{"compound": "tetragonal In2Cu", "space_group": "P4/mmm", "system": "P = 20 GPa", "method": "LDA", "remark": "doubtful: it includes the strain energy of another functional's geometry", "enthalpy relative to the Fm-3m structure [meV/atom]": 124.9}
{"compound": "cubic Fe3Al (triiron aluminide)", "space_group": "Pm-3m", "system": "P = 12 GPa", "method": "revTPSS", "remark": "doubtful: it includes the strain energy of another functional's geometry", "enthalpy relative to the Fm-3m structure [meV/atom]": 12.89}